Computed values

* yttrium cobalt germanide (Y3Co4Ge4) (Immm): DFT (r2SCAN) unscreened plasma frequency 1.52 eV, vF,rms 2.43 ×10⁵ m/s, bulk resistivity × electron mean free path 55.6 ×10⁻¹⁶ Ω m², lowest plasma frequency ωp 1.30 eV, ωp,max 1.71 eV, figure of merit ρλ along the optimal transport axis 43.6 ×10⁻¹⁶ Ω m²
* Pd-Zn-Bi compound Pd9Zn2Bi (P4/mmm): DFT (r2SCAN) 400–700 nm absorption cross section per volume of a sphere in water in the small-particle limit 14 μm²/μm³, 700–1350 nm absorption cross section per volume of a sphere in water in the small-particle limit 3.7 μm²/μm³
* Sc-Pd-Cu-Al compound Sc4PdCu2Al (R-3m): DFT (r2SCAN) unscreened plasma frequency 3.93 eV, vF,rms 3.83 ×10⁵ m/s, bulk resistivity × electron mean free path 13.1 ×10⁻¹⁶ Ω m², lowest plasma frequency ωp 3.28 eV, ωp,max 4.22 eV, figure of merit ρλ along the optimal transport axis 11.6 ×10⁻¹⁶ Ω m²
* CsPuSbO6 (Imma): hybrid DFT (HSE06) calculated Eg^dir 2.47 eV
* Tl3NpS3 (P21/m): r²SCAN+rVV10 mean Bader charge on thallium atoms 0.50 e, mean Bader charge on neptunium atoms 1.88 e, mean Bader charge on sulfur atoms -1.13 e
* CoGeF6 (R-3): GW (G0W0 from r²SCAN) calculated Eg^dir 6.62 eV, calculated band gap with SOC 6.59 eV, Z_VBM 0.76, Z factor at the conduction band edge 0.86
* Ta-Co-Ni compound Ta4CoNi (I422): DFT (r2SCAN) ε2^inter(0.5 eV) 71, ε2^inter(0.75 eV) 57, ε2^inter(1 eV) 50, ε2^inter(1.25 eV) 43, ε2^inter(1.5 eV) 39, ε2^inter(2 eV) 26
* CaCr2O10P2 (Fddd): r²SCAN+U average volume per atom 10.7 Å³ per atom